Task: estimate the r²SCAN+SOC result for CsOsF6 in R-3m.
Answer: net magnetic moment μ 0.36 μB per atom